Computed values

| formula | space group | functional | remark | energy of mixing from SiC2N4 and GeC2N4 in the Pn-3m structure [meV/atom] |
|---|---|---|---|---|
| SiGeC₄N₈ | P-43m, #215 | PET-OMAD-S (machine-learned potential) | doubtful: the cell and its end members may not have kept one structure | -0.810 |